Calculations on MgCd2SeTe2 (11-20) (P3m1, No. 156) (thickness t = 8.9 Å) with LDA yield an electron affinity of 4.14 eV. Calculations on In4TeSe2S (P3m1) with PBE+D3(BJ) yield a lattice constant a of 4.070 Å and a lattice constant c of 16.78 Å. Calculations on neutral antisite titanium on the nickel sublattice (next to 12 Al) in Ti2TaNi2Al11 (P4mm, No. 99) (supercell size: 32 atoms) with PBE yield a mean outward shift of the defect site's first shell of neighbours of 0.048 Å and a largest shift of a host atom of 0.123 Å. With PBE, we obtain for B2 ScCu a density of states within about 0.4 eV of the Fermi level of 0.828 states/eV per atom.